[DFT-LDA] GaAlSb2 [P3m1], +1.5% [1-100] uniaxial strain (remark: doubtful: the gap is so narrow that the bands may be crossed or inverted): calculated bandgap energy = 0.05 eV
[rev-vdW-DF2] Zr3Ta3C4Ge2 [P3m1]: calculated bandgap energy = 0.00 eV